formula; symmetry; system; observed; functional; remark; result
Rb2PdBrCl2I; Amm2; -; -; DFT-HSE06; -; V/N 37.3 Å3/atom
TiNbCSn; P-6m2; neutral Sn vacancy (next to 6 Sn and 6 Ti), 32-atom cell; -; DFT-r2SCAN; -; "average outward movement of the atoms coordinating the defect site -0.001 angstrom; largest atomic shift in the host crystal 0.047 angstrom"
Sc2NS; P63/mmc; -; -; optPBE-vdW; doubtful: it includes the strain energy of another functional's geometry; E_form -2.05 eV per atom
MnFeGe; Pnma; -; -; DFT-HSE06; -; net magnetization 1.87 μB per atom
Ti3Cr2N5; Immm; -; -; DFT-PBEsol; -; "near-Fermi-level density of states (DOS, window half-width ≈ 0.2 eV) 0.343 states/eV per atom; near-EF spin polarization -23.84 %; maximum site-projected spin moment 1.854 Bohr magnetons"
BaLaTe2; R-3m; -; -; DFT-r2SCAN; -; "lattice parameter a 4.723 angstrom; unit-cell edge length c 23.82 angstrom; ρ_calc 5.753 g/cm³; mean NN distance 3.329 angstrom; minimum nearest-neighbour distance 3.283 angstrom"
Zr2Co2Al; P4/mbm; -; -; DFT (LDA); doubtful: it includes the strain energy of another functional's geometry; E_form -0.46 eV per atom
Y2Pd6B; R-3m; -; -; PET-MAD-S 1.6 (machine-learned potential); doubtful; lowest optical phonon frequency at Γ (imaginary shown as negative) 59.93 cm-1
SrCu2GeS4; P3221; point defect S(i)^{×}, 24 atoms per supercell; undoped SrCu2GeS4 (trigonal): band gap 2.8 eV; DD-r²SCANH; -; "theoretical width of the largest electronic gap close to EF 1.193 eV; theoretical highest occupied to lowest unoccupied eigenvalue gap 0.694 eV"
HfZr2Co3 (10-10) surface; P-3m1; 3.8 Å thick film; -; DFT-HSE06; -; "near-Fermi-level density of states (DOS, window half-width ≈ 0.2 eV) 0.379 states/eV per atom; near-EF spin polarization 50.17 %; maximum site-projected spin moment 1.632 Bohr magnetons"
RhSbO4; P21/c; -; -; BLYP; doubtful: it includes the strain energy of another functional's geometry; E_form -0.89 eV per atom
SrMg2AuGa; I4mm; (100) surface, 4.4 Å film; -; DFT-r2SCAN; -; surface formation energy 0.85 J/m²